## gas-phase dissociative electron attachment e⁻ + MoCl3(NCMe) → MoCl2(NCMe)⁻ + Cl, NCMe: acetonitrile
ωB97M-V//ωB97X-D3(BJ) results
remark: not checked against measurements; a ground state's spin is unsure
thermochemical threshold at 0 K: 1.32 eV